Calculated properties

| compound | space group | method | volume [Å^3/atom] |
|---|---|---|---|
| TaRhO4 | I41md, tetragonal | PBEsol | 11.1 |